AuAl in P21/m, C at a vacancy of Au near Au on Al's site, replacing one 2e Al atom whose nearest neighbor is Au at 2.61 Å, cell with β = 92°
functional: r2SCAN + defect scattering theory
remark: not checked against measurements; may depend on the cell's size
residual resistivity in the dilute limit (averaged over directions): 35.7 μΩ cm per at.%
residual resistivity in the dilute limit (along a): 55.4 μΩ cm per at.%
residual resistivity in the dilute limit (along b): 33.8 μΩ cm per at.%
residual resistivity in the dilute limit (along c): 18.0 μΩ cm per at.%

the third intermediate in the aqueous cleavage of the B-O bond of B(OH)F-OSi(OH)3 (a cluster model of borosilicate glass) by water (helped by H3PO4), 3 further explicit waters, etchant at 1 mol/L, associative path; at this point: adduct
functional: B3LYP-D4/C-PCM
B-O distance (bond to the leaving group): 1.577 Å

SiC in P63mc, Be on Si's site at the Si core of the basal 30° Shockley partial, 4H polytype, Burgers vector 1/3⟨1-100⟩, line along ⟨11-20⟩, glide plane (0001), core structure: glide set, with its core atoms paired along the line, one defect per 12.3 Å of line
functional: r²SCAN
remark: this method missed its lab check in Si
binding energy to the dislocation (positive if they attract, Fermi level at mid-gap, charge 0 at the core and -2 in the bulk): 1.91 eV
binding energy to the dislocation (positive if they attract, charge 0): 3.57 eV
binding energy to the dislocation (positive if they attract, charge -1): 1.76 eV
binding energy to the dislocation (positive if they attract, charge -2): 0.32 eV

β-Ga2O3 in C2/m, Ir on Ga's site, on the Ga site with 6 O neighbours at a mean 2.00 Å, net spin 1 μB at charge +1 and 0 μB at charge 0
functional: HISS
mass-weighted displacement ΔQ between the charge states (+1/0): 1.30 amu^½ Å
largest displacement of an atom between the charge states (+1/0): 0.09 Å

Hf(NMe2)4 adsorbed on bare WC(0001), ending in W, coverage 1.14 per nm², intact
functional: r2SCAN+rVV10
remark: at best metastable, as a reacted form is lower in r2SCAN+rVV10
net Bader charge on the adsorbate: -0.39 e
work function change on adsorption: -1.96 eV

Ge(100)-p(2×2) (clean, buckled dimers), band of the Mo-O stretch of O bonded to Ge and Mo (one mode per cell) at the reacting site after the step MoO2Cl* → MoO2* + Cl* (earlier: MoO2Cl2 dissociates at its bond to Cl), 1.3 nm² cell
functional: GGA-PBEsol
remark: not checked against measurements; the product may have lower forms; rough, from few k-points
infrared intensity (per cell, summed over both in-plane directions): 460 km/mol

gaseous Mo(N(CH3)2)3(SiHCl2)
functional: PBE0-D3(BJ)//ωB97X-D3(BJ)
energy of the triplet relative to the singlet: 3.3 kJ/mol

InAl<sub>3</sub>As<sub>4</sub> in No. 215, Mg<sub>Al</sub> defect, an ordered alloy
functional: HSE
remark: may be too deep; not checked against measurements
transition level above valence band (0/-1): 0.23 eV
transition level below conduction band (0/-1): 1.92 eV

TiSi<sub>2</sub>(001) (Strukturbericht C54, clean surface), surface Ti atom (bonded to 8 Si, and to F of the adsorbate; 0.1 Å above the adsorbate-free surface's top heavy atom) beside reacted CF2 (split into CF (on Si and Ti) and F (on Ti)), coverage 0.64 per nm²
functional: r2SCAN on r2SCAN+rVV10 geometries
remark: the thin slab distorts; the surface is metastable, as it has a lower form; other products may be lower
Bader charge of Ti (ground state): 1.51 e
Bader charge of Ti (with the core hole, counting its charge): 1.10 e

elementary step Ni(CH<sub>2</sub>CHCH<sub>2</sub>)<sub>2</sub>(ads) + H(ads) → Ni(CH<sub>2</sub>CHCH<sub>2</sub>)(ads) + CH<sub>3</sub>CHCH<sub>2</sub>(ads) on NiAl(110) (Al/Ni termination) precovered with 10.7 H atoms/nm², 0.94 nm² cell
functional: optB88-vdW//rev-vdW-DF2
remark: the same calculation in rev-vdW-DF2 missed its lab check on clean surfaces' barriers; the layer rearranges into a higher form than its reference, and a lower one may exist
activation barrier from the separately adsorbed reactants: 1.00 eV

interstitial H in amorphous In2O3 (in cells of 150 atoms), 150-atom sample no. 6, Fermi level at the conduction band minimum, against ½H2
functional: r²SCAN
remark: a learned potential made the glass; not checked against measurements; the trap may ionise in a larger cell
formation energy at the most stable site (charge -1, as a hydroxyl beside two trapped electrons): 0.28 eV

silicon vacancy close to the interface between a SiO<sub>2</sub> overlayer and 4H-SiC(1-100), 1.0 Å into the 4H-SiC from interface 1, at a site bonded to 3 C + 1 O
functional: r²SCAN
remark: one site in one model; one charge is only metastable; the defect moves or rebonds away from this site; includes a wider rearrangement of the stack; its rebonding leaves an atom further out short of a bond; the same calculation in HSE06 missed its lab check
transition level above valence band of 4H-SiC (-1/-4): 3.22 eV

Ru at the coherent interface of Cu(111) with two sheets of h-BN, one solute atom per 0.66 nm², matched at 1:1 surface cells, rotated by 0°, BN strained by 0.7% and 0.7%
functional: r2SCAN+rVV10
remark: the same calculation in r2SCAN missed its lab check; an idealized interface, with no sites tried inside the BN
Rice-Wang change in the work of separation per solute atom (negative if embrittling) (solute on the Cu fracture surface): 0.01 eV
change in the work of separation per area (solute on the Cu fracture surface): 0.00 J/m²

indium(III) phosphide, Be<sub>In</sub>–O<sub>P</sub> center, charge +2, Cs symmetry, local vibrational mode: the highest of 8 found about its light atoms, shared by the defect's Be and O
functional: r²SCAN
harmonic wavenumber: 1043 cm-1
harmonic wavenumber (64-site cell, one k-point): 1059 cm-1
harmonic wavenumber (¹⁸O in place of ¹⁶O at the defect's O): 1011 cm-1

an O vacancy with added 2 F near the interface of amorphous Al2O3 on β-Ga2O3(-201), 0.7 Å into the amorphous Al2O3 from interface 2
functional: HSE
remark: one site in one model; the glass itself may hold the carrier; includes a wider rearrangement of the stack; this method missed its lab check
transition level above valence band of β-Ga2O3 (+1/0): 0.98 eV

aqueous-phase reaction of OH⁻/N(CH<sub>3</sub>)<sub>4</sub>⁺ with the low-k OSG model cluster Si(CH<sub>3</sub>)<sub>2</sub>(OH)–OSi(OH)<sub>3</sub> that breaks the Si–O bond, 3 further explicit waters, etchant at 1 mol/L, its parts already together, associative path
functional: r2SCAN-D4/SMD//B3LYP-D4
remark: this method missed its lab check
Gibbs energy barrier at 25 °C (largest rise from the reactants or any minimum reached first): 90.9 kJ/mol
log10 of the Eyring rate per bond in s⁻¹ (25 °C, 1 mol/L of preassociated etchant): -3.1